First-principles data

We ran TM on ZnSc2GdN (space group P4/mmm, No. 123) (P = 10 GPa) and found that its magnetic moment is 1.49 μB/atom.

When Ta2MnPt9 (space group P4/mmm) is calculated with r²SCAN, the magnetic moment is 0.41 μB/atom.

We ran LDA on MnRuBr6 (space group C2/m) and found that its magnetic moment is 0.73 μB/atom.

We ran r2SCAN+rVV10 on CrTlF6 (space group R-3, No. 148) and found that its magnetic moment is 0.38 μB/atom.

We ran GGA-PBEsol on CuCs2F4 (space group I4/mmm, No. 139) and found that its magnetic moment is 0.14 μB/atom.

We ran LDA on Cu2PdCo2 (space group C2/m, No. 12) (120° spiral spin structure) and found that its magnetic moment is 0.00 μB/atom.

We ran LDA on Pd6RhCr (space group P4/mmm, No. 123) (remark: doubtful) and found that its magnetic moment is 0.00 μB/atom.

We ran GGA-PBEsol on CuDyOSe (space group P4/nmm, No. 129) (biaxially strained by -2.25% in the (100) plane) and found that its magnetic moment is 1.25 μB/atom.

When TaCo4Cu (space group F-43m) is calculated with LDA (remark: doubtful), the magnetic moment is 0.44 μB/atom.

We ran GGA-PBEsol on OsMnBaO6 (space group P-31m, No. 162) and found that its magnetic moment is 0.24 μB/atom.

When Ga2Ni4GdLa (space group P-6m2, No. 187) (P = 8 GPa) is calculated with r²SCAN, the magnetic moment is 0.90 μB/atom.

We ran r²SCAN on MnIr5Ti2 (space group Amm2, No. 38) and found that its magnetic moment is 0.43 μB/atom.